- (311) B2 Pd5 surface (C2/c): r²SCAN specific surface energy 1.63 J m-2
- (211) Fe1 Mn3 V4 surface (Im-3m): r²SCAN specific surface energy 2.50 J m-2
- (010) Co1 La1 Si3 surface (C2/m), non-spin-polarized: r²SCAN specific surface energy 1.23 J m-2
- (211) Al2 Ge1 Mg1 Sb4 surface (I-42m): r2SCAN+rVV10 specific surface energy 0.73 J m-2
- Zn3SbTe2 (Cmc21), (190) surface: r2SCAN+rVV10 specific surface energy 0.36 J m-2
- Zr3O3N2 (Cmc21), (010) surface: r²SCAN specific surface energy 1.34 J m-2
- (01-12) Ag1 K1 O4 Sc2 surface (P-3m1): r2SCAN+rVV10 specific surface energy 0.90 J m-2
- (311) Cd1 Sc2 Se4 surface (Fd-3m): r²SCAN specific surface energy 0.61 J m-2
- (011) Ag5 Al7 Ba1 surface (Imm2): r²SCAN specific surface energy 0.86 J m-2
- PtTiS4 (P-3m1), (10-16) surface: r2SCAN+rVV10 specific surface energy 0.64 J m-2
- (101) As2 Ir1 Ni1 Tb1 surface (P4/nmm), non-spin-polarized: r²SCAN specific surface energy 1.07 J m-2
- (112) H2 K2 N1 surface (C2): r2SCAN+rVV10 (remark: perhaps lowered by a distortion) specific surface energy 0.14 J m-2
- (311) γ-CuBr surface (F-43m): r2SCAN+rVV10 (remark: may be polar) specific surface energy 0.32 J m-2
- (110) Ca4 Ga12 Ir1 surface (Im-3m): r²SCAN specific surface energy 0.82 J m-2
- (10-1) Ge1 Hg10 S8 Se4 Tc1 surface (P1): r2SCAN+rVV10 specific surface energy 0.29 J m-2
- LiSr15(O2)16 (P1), (001) surface: r²SCAN (remark: may be polar) specific surface energy 0.44 J m-2